Q: What does r²SCAN give for CsPbO(CO3) in P-6?
A: The theoretical density is 5.71 g/cm³, the energy above the convex hull of competing phases is 88 meV atom⁻¹, the E_coh per atom is 4.68 eV/atom and the DOS at EF is 0.07 per eV per atom.